DFT results

tetragonal SrHfO3 [I4/mcm], +1.5% biaxial strain in the (100) plane
functional: PET-OMat-S (machine-learned potential)
energy relative to the unstrained structure: 6.200 meV per atom
half-trace of the in-plane stress tensor (compression negative): 4.645 GPa

Li3ScBi2 [P-3m1]
functional: PBEsol
mass density: 6.535 g/cc
⟨dNN⟩: 2.802 angstrom
lattice parameter a: 4.543 angstrom
cell parameter along the c axis: 6.879 angstrom
avg. NN distance at the Sc site (14 neighbors): 3.314 angstrom

InGa3As2Sb2 [Amm2], at 2 GPa
functional: PET-OMAD-S (machine-learned potential)
cell volume per atom: 26.1 Å³/atom

strontium cadmium oxide (Sr2CdO3) [Immm]
functional: r²SCAN
harmonic mean of the directional hole effective masses: 1.528 m_0

Y2VPO8 [I-4m2]
functional: HSE06
computed band gap: 4.67 eV

PdFeOTe [P4/nmm], at 4.5 GPa
functional: HSE06
computed band gap: 0.00 eV

intermetallic BaAuPb3 [I4mm]
functional: PET-OMat-S (machine-learned potential)
remark: doubtful: it relaxed to a cell whose proportions differ from the given one's by over 8%; without LO-TO splitting
maximum zone-center phonon frequency (no LO-TO splitting): 111 1/cm

intermetallic TaRuCo [P63/mmc], -3% uniaxial strain along [0001]
functional: LDA
cell volume per atom: 13.0 Å³/atom